Simulation summary

formula & system & functional & remark & q for E$_{VBM}$ ≤ E$_{F}$ ≤ E$_{CBM}$ in a-InGaZn$_{4}$O$_{7}$ [e] \\
\hline
hydrogen interstitial near the heterointerface of an amorphous HfO$_{2}$ film on amorphous InGaZn$_{4}$O$_{7}$ & d = 6.4 Å from interface 2 into a-InGaZn$_{4}$O$_{7}$, bonding: 1 O (q = +1), 1 Ga (q = -1) & HISS & one site in one model; shallow levels aren't counted & 1 \\